Computed values

formula; space group; system; functional; average volume per atom [Å^3/atom]
hexagonal ordered Cd2PdGa0.5Al0.5; P-6m2; biaxially strained by +1.2% in the (0001) plane; SevenNet-l3i5 (machine-learned potential); 19.2
tetragonal ScRhPtSn; I-4m2; biaxially strained by +4.5% in the (110) plane; r2SCAN; 18.1
triclinic C6H8O4; P1; at a pressure of 4 GPa; rVV10; 7.5
ScAlSi2; P-3m1; -; PET-OMat-S (machine-learned potential); 17.9
tetragonal ordered TiCuGe0.5Si0.5Sb; P-4m2; -; r2SCAN+SOC; 16.9
tetragonal BaInAlO4; I4mm; -; SCAN+rVV10; 12.9
C6HCl2N3O6; C2; -; rVV10; 13.3
rhombohedral ordered Cd0.25Hg0.75S; R3m; -2.4% uniaxial deformation along [11-20]; r2SCAN; 25.8
hexagonal LaSH; P-6m2; at a pressure of 9 GPa; PBEsol; 16.1
tetragonal ordered LaPd2Sn1.5Si0.5; P-4m2; -; r2SCAN+SOC; 21.7
pyrite-type platinum pernitride; -; biaxially strained by +0.8% in the (001) plane; r2SCAN; 9.5
tetragonal HgAt2; I-42d; -; HSE06; 48.3